crystal; space group; method; remark; highest zone-center phonon frequency [cm⁻¹]
Sr2HfTiO6; Amm2; MACE-MPA-0 (machine-learned potential); without LO-TO splitting; 778